Computed values

[PBE+D3(BJ)] In₂SSe [P6₃mc], two-dimensional structure, 1 ML (remark: doubtful): electron affinity = 4.58 eV
[rev-vdW-DF2] SnO [Pbcm], sheet, 1 layer: cleavage energy = 0.33 J/m2
[PBEsol] AsGa₅NP₃ [Imm2]: calculated band gap = 0.46 eV
[LDA] C₄Si₃V [P3m1]: mean density of states in a window of roughly ±0.4 eV centred on E_F = 0.287 states/eV per atom, degree of spin polarisation around E_F = 33.32 %, maximum local spin moment = 0.796 μB
[MACE-MPA-0 (machine-learned potential)] Al₆As₃PSb₂ [Cm]: formation enthalpy = -0.38 eV per atom
[PET-MAD-S 1.6 (machine-learned potential)] alpha-Zr [P63/mmc], neutral Zr vacancy, 36-atom cell, from the pure elements: formation energy E_f = 2.13 eV [experimental value: Zr (β (bcc), Im-3m): vacancy formation energy 1.75 eV]
[SevenNet-l3i5 (machine-learned potential)] (112̄0)-oriented Al₅AsP₄ surface [R3m], 5.9 Å thick film: γ_surf = 0.89 J/m2
[PBEsol] (1 0 0)-oriented HfO₄Ti surface [C2/m], 15.2 Å thick film: γ_surf = 1.05 J/m2
[PBEsol] O₄Pd₃Sr [Pm3̄n]: mean density of states in a window of roughly ±0.4 eV centred on E_F = 0.217 states/eV per atom
[r2SCAN] ZnCdGeSiO6 [R3], Al substituting for Si, 1 in 4: total spin moment m_s of the cell = 1 μB, maximum local spin moment = 0.086 μB
[PBE] Rb2CdCl4 [I4/mmm], (100) surface, 13.0 Å film: ionization potential (IP) = 6.26 eV
[PBEsol] (101̄0)-oriented AlC₂V surface [P6₃mc], 5.7 Å thick film: calculated band gap = 0.37 eV
[PBEsol] TiPdSi2 [Pmc21], (110) surface, 8.8 Å film: workfunction = 4.54 eV
[r2SCAN+D4] HgZnTe2 [R3m], Ga substituting for Zn, 1 in 7: substitution energy = 1.13 eV
[PBE] (112̄0)-oriented PbS₃Sn₄Te₂ surface [R3m], 4.3 Å thick film: ionization potential (IP) = 4.67 eV
[PBE] (1 1 0)-oriented Ag₂CdLi surface [Fm3̄m], 9.1 Å thick film (remark: doubtful): mean density of states in a window of roughly ±0.2 eV centred on E_F = 0.417 states/eV per atom